DFT results

* InNiBi [F-43m]: MACE-MPA-0 (machine-learned potential) lowest optical phonon at the zone centre (negative if imaginary) 109.1 cm⁻¹
* Ni3Co2Pt [Pm]: DFT-r2SCAN volume 11.6 Å³ per atom
* Cu2ZnGeTe4 [I-42m], Ca substituting for Cu, 1 in 10: MACE-MPA-0 (machine-learned potential) substitution energy -1.67 eV
* stannite Cu2HgGeTe4 [I-42m], Zn substituting for Hg, 1 in 4: r²SCAN+rVV10 substitution energy -0.59 eV
* GaCuLaMg [F-43m], point defect In_{Mg}, 1-in-8 replacement: DFT-HSE06 (remark: doubtful: it includes the strain energy of another functional's geometry) substitution energy -0.19 eV
* In2Ni2Mg3 [R-3m]: DFT-PBEsol density of states within about 0.2 eV of the Fermi level 0.329 states/eV per atom, shear modulus (Hill average) 31.70 GPa, Young's modulus (Hill average) 83.52 GPa, elastic constant C11 142.2 GPa, elastic constant C12 93.37 GPa, elastic constant C13 31.66 GPa
* Y2SrF8 [C2], (001) slab, 5.1 Å thick film: DFT-r2SCAN surface energy 0.60 J/m²
* HfNb5C4 [C2/m], (100) surface, 13.2 Å film: r²SCAN+SOC density of states within about 0.2 eV of the Fermi level 0.527 states/eV per atom
* ScSe5 [Cmcm], 2D form, 1-layer: PET-MAD-S 1.6 (machine-learned potential) (remark: doubtful: it includes the strain energy of another functional's geometry) formation energy -0.66 eV per atom
* TiAlMo12 [P2/m]: DFT-PBEsol volume 15.2 Å³ per atom
* Hg5CdTe6 [P1], point defect Zn_{Hg} (site 3 of 5), 1-in-10 replacement: r²SCANh calculated widest gap near the Fermi level 0.368 eV, calculated gap between filled and empty levels 0.368 eV
* L12 AgPt3 [Pm-3m], (311) slab, 7.1 Å thick film: HSEsol calculated band gap 0.00 eV
* Bi7In8P [Imm2]: DFT-HSE06 (remark: doubtful: it includes the strain energy of another functional's geometry) energy of mixing from InBi and InP in the P42/mnm structure 32.04 meV/atom
* TiCs2P2 [Ibam], point defect Nb_{Ti}, 1-in-6 replacement: DFT (LDA) net spin moment of the cell 0.995 μB, largest spin moment on one atom 0.270 μB
* Ag2TeSe4 [Pbam], point defect Ta_{Te}, 1-in-4 replacement: DFT-r2SCAN lattice constant a 6.144 Å, lattice constant b 14.34 Å, lattice constant c 3.900 Å, mean distance from the doped site to its 6 nearest neighbours 2.581 Å, change in volume per atom -2.315 %
* In8AuY2 [P4/mmm]: DFT-r2SCAN lattice constant a 4.726 Å, lattice constant c 12.05 Å
* CoY7I12 [R-3]: DFT-r2SCAN formation energy -1.57 eV per atom
* VTmO4 [I41/amd], (110) slab, 7.5 Å thick film: DFT-PBEsol magnetic moment 0.33 μB per atom
* ZnPtSr, (10-10)-cut slab, ~12 Å thick, indexed on the ordered crystal's axes, outermost Sr replaced by Ba: DFT-PBEsol work function 2.06 eV
* Cr4W [I4/m], (110) slab, 13.7 Å thick film: DFT-r2SCAN (remark: doubtful) shortest distance between two atoms 2.208 Å
* AuAsO4 [I-4], (100) surface, 6.0 Å film: HSEsol+SOC ionization energy 8.81 eV
* Cd5Hg3Te8 [Fmm2], Ga substituting for Hg (site 1 of 2), 1 in 6: DFT-PBEsol (remark: doubtful) net spin moment of the cell 0.235 μB, largest spin moment on one atom 0.047 μB
* InAuHf [P-6m2]: BEEF-vdW density of states within about 0.2 eV of the Fermi level 0.569 states/eV per atom, mean Fermi velocity 4.763 10⁵ m/s
* PdSeS [P3m1]: r²SCAN+D3(BJ) lattice constant a 3.653 Å, lattice constant c 4.773 Å, density 6.546 g/cm³, mean distance to the nearest neighbour 2.448 Å, mean spacing of the layers 4.773 Å